DFT results

Ca$_{2}$Ga$_{2}$Al$_{2}$Se$_{3}$S$_{5}$ in P1, no. 1; PBEsol (remark: doubtful: this method may have relaxed the cell to another structure than the given one); formation energy referenced to the Cmcm phases of CaGaAlS$_{4}$ and CaGaAlSe$_{4}$: -1.500 meV atom⁻¹
Hf$_{3}$C$_{2}$O in P$\bar{3}$m1, no. 164; r²SCAN; lowest zone-center optical phonon frequency (negative if imaginary): 92.20 1/cm